Simulation summary

BaB2S in P4/mmm, tetragonal | r²SCAN+rVV10 | computed band-gap energy: 0.43 eV
14H-SiC | GW (G0W0 from r²SCAN) | computed band-gap energy: 3.04 eV [measured: SiC (6H, P63mc): band gap 2.9 eV]
W3Se5S in Cmc2_1, orthorhombic | DFT-HSE06 | computed band-gap energy: 1.66 eV
gallium aluminum arsenide GaAl4As5 in I-4, tetragonal | DD-RSH-CAM with spin-orbit coupling | computed band-gap energy: 2.08 eV
copper technetium oxide CuTcO4 in C2/m, monoclinic | DFT-HSE06 | computed band-gap energy: 1.49 eV
AlLuTeS2 in R-3m, rhombohedral | HSE06+D3 | computed band-gap energy: 2.76 eV
strontium calcium oxide SrCa2O3 in C2/m, monoclinic | DFT-HSE06 | computed band-gap energy: 5.07 eV
aluminum telluride AlTe in P6_3/mmc, hexagonal | DFT-HSE06 | computed band-gap energy: 1.69 eV